Calculated properties

1. Zr5Pt [Cmmm]: r2SCAN meta-GGA average volume of zirconium atoms by Bader partitioning 19.8 Å3, average volume of platinum atoms by Bader partitioning 28.8 Å3
2. BaAcAg4 [P6/mmm]: r2SCAN meta-GGA average volume of barium atoms by Bader partitioning 30.0 Å3, average volume of actinium atoms by Bader partitioning 27.1 Å3, average volume of silver atoms by Bader partitioning 28.6 Å3
3. HfRhPdAl [F-43m]: r2SCAN meta-GGA average volume of hafnium atoms by Bader partitioning 12.4 Å3, average volume of rhodium atoms by Bader partitioning 22.0 Å3, average volume of palladium atoms by Bader partitioning 20.2 Å3, average volume of aluminum atoms by Bader partitioning 8.7 Å3
4. Sr2Mg4AgAu3 [P-4m2]: r2SCAN meta-GGA average volume of strontium atoms by Bader partitioning 21.1 Å3, average volume of magnesium atoms by Bader partitioning 7.9 Å3, average volume of silver atoms by Bader partitioning 32.5 Å3, average volume of gold atoms by Bader partitioning 44.7 Å3
5. CaSn3O(PO4)3 [P21/m]: r2SCAN meta-GGA average volume of calcium atoms by Bader partitioning 13.4 Å3, average volume of tin atoms by Bader partitioning 16.0 Å3, average volume of phosphorus atoms by Bader partitioning 2.9 Å3, average volume of oxygen atoms by Bader partitioning 16.2 Å3
6. Sr3Ag5In6 [Pmmn, orthorhombic]: r2SCAN meta-GGA average volume of strontium atoms by Bader partitioning 20.1 Å3, average volume of silver atoms by Bader partitioning 25.4 Å3, average volume of indium atoms by Bader partitioning 26.7 Å3
7. RbHf2Cl9 [P2/c, monoclinic]: r2SCAN+rVV10 average volume of rubidium atoms by Bader partitioning 29.0 Å3, average volume of hafnium atoms by Bader partitioning 11.6 Å3, average volume of chlorine atoms by Bader partitioning 30.8 Å3
8. Cs2Ca3Br8 [C2/m]: r2SCAN+rVV10 average volume of cesium atoms by Bader partitioning 39.3 Å3, average volume of calcium atoms by Bader partitioning 13.8 Å3, average volume of bromine atoms by Bader partitioning 43.7 Å3
9. Ca3Pd7Al2 [R-3m]: r2SCAN meta-GGA average volume of calcium atoms by Bader partitioning 14.1 Å3, average volume of palladium atoms by Bader partitioning 23.4 Å3, average volume of aluminum atoms by Bader partitioning 7.3 Å3
10. Sr3Au6Sn2Si [P-3m1, trigonal]: r2SCAN meta-GGA average volume of strontium atoms by Bader partitioning 19.8 Å3, average volume of gold atoms by Bader partitioning 28.4 Å3, average volume of tin atoms by Bader partitioning 34.1 Å3, average volume of silicon atoms by Bader partitioning 10.5 Å3
11. PdPt3 [Cmmm, orthorhombic]: r2SCAN meta-GGA average volume of palladium atoms by Bader partitioning 13.7 Å3, average volume of platinum atoms by Bader partitioning 15.7 Å3
12. HfNiPd [Amm2, orthorhombic]: r2SCAN meta-GGA average volume of hafnium atoms by Bader partitioning 13.0 Å3, average volume of nickel atoms by Bader partitioning 14.6 Å3, average volume of palladium atoms by Bader partitioning 18.5 Å3
13. Ag2Br3Cl [Pm, monoclinic]: r2SCAN+rVV10 average volume of silver atoms by Bader partitioning 18.0 Å3, average volume of bromine atoms by Bader partitioning 31.4 Å3, average volume of chlorine atoms by Bader partitioning 28.1 Å3
14. Sr2Pt4AgSn3 [P-4m2]: r2SCAN meta-GGA average volume of strontium atoms by Bader partitioning 19.1 Å3, average volume of platinum atoms by Bader partitioning 26.8 Å3, average volume of silver atoms by Bader partitioning 20.0 Å3, average volume of tin atoms by Bader partitioning 20.9 Å3
15. Hf6Sn2As [P-62m, hexagonal]: r2SCAN meta-GGA average volume of hafnium atoms by Bader partitioning 18.0 Å3, average volume of tin atoms by Bader partitioning 28.7 Å3, average volume of arsenic atoms by Bader partitioning 23.1 Å3
16. La6Zn2N [P2_1/c, monoclinic]: r2SCAN meta-GGA average volume of lanthanum atoms by Bader partitioning 30.4 Å3, average volume of zinc atoms by Bader partitioning 32.9 Å3, average volume of nitrogen atoms by Bader partitioning 14.9 Å3